Computed values

Within DFT (PBEsol), Ag_Zn in MgCd2ZnTe4 (Pm, #6) (1 in 4) is found to have a ΔE_sub of 1.18 eV.